PBE+D3 predicts that the (110) surface of rock-salt BaTe (Fm-3m) (12.5 Å film) has a surface energy of 0.67 J m⁻².